Calculated properties

With r²SCAN, we obtain for Ca3AsClBr2 [P4/mmm] a direction-averaged hole mass mh (harmonic mean) of 0.426 mₑ. With TM, we obtain for TaMnCoRh [I-4m2] (remark: doubtful: it includes the strain energy of another functional's geometry) an E_form of -0.21 eV per atom. Calculations on Y4Au4SiGe3 [Cm] (+1.2% biaxial strain in the (010) plane) with optB88-vdW yield a density of states within about 0.4 eV of the Fermi energy of 0.428 states/eV per atom. With RPA@r²SCAN, we obtain for Sc2Ti2MoAl3 [I-4m2] an E_form of -0.35 eV per atom.